Task: estimate the HSE06 result for Mo on Al's site in wurtzite AlN (P63mc) (charge -1, spin 2, about C1 symmetry, nucleus: Al with 4 N at 1.82 to 1.90 Å, 3.19 Å from the atom with the most spin).
Answer: ²⁷Al nuclear quadrupole coupling constant (NQCC) -4.82 MHz, electric field gradient asymmetry parameter 0.35, local spin population from Voronoi analysis 0.036 electrons, s contribution to the site's PAW-sphere spin magnetisation 0.003 electrons, p contribution to the site's PAW-sphere spin magnetisation 0.006 electrons and integrated d spin density inside the atomic PAW sphere 0.006 electrons